Formula	Space group	System	measured	Functional	Remark	Result
NiPtF6	R-3	-	density = 6.35 g/cm³ (LiSbF6 type, powder), a = 4.94, c = 13.69 Å (LiSbF6 type, powder)	GGA-PBEsol	-	density 6.405 g/cm3; nearest-neighbor distance averaged over all atoms 1.957 Å; cell parameter a 4.936 Å; unit cell dimension c 13.55 Å; average nearest-neighbor distance at the 6-coordinate Ni site 1.966 Å
Ti4CoZn3	P4/mmm	-	-	r²SCAN	-	cell parameter a 3.047 Å; unit cell dimension c 12.58 Å; density 6.350 g/cm3; nearest-neighbor distance averaged over all atoms 2.653 Å
Mn5Ni	Amm2	+3% strain applied along the [010] axis	-	GGA-PBEsol	-	density of states within about 0.2 eV of the Fermi energy 1.313 states/eV per atom; energy relative to the unstrained structure 9.010 meV atom⁻¹; uniaxial normal stress (compression negative) 8.728 GPa
ordered CuIn0.5Ga0.5O2	P-6m2	-	-	GGA-PBEsol	doubtful	harmonic mean of the directional hole effective masses 2.952 m_0
FeRh2Te4	P-1	-	-	GGA-PBEsol	-	net spin moment 0.00 Bohr magnetons per atom
Au3I2ClBr6	C2/m	-	-	SOGGA	-	cell volume per atom 29.6 Å³ per atom
Fe5Pb	Cmmm	-	-	GGA-PBEsol	-	net spin moment 1.96 Bohr magnetons per atom
SrPbHf2O6	Pmma	Pmma order with 33% unlike pairs	-	MACE-MPA-0 (machine-learned potential)	-	relative energy vs. Imm2 ordering 0.883 meV atom⁻¹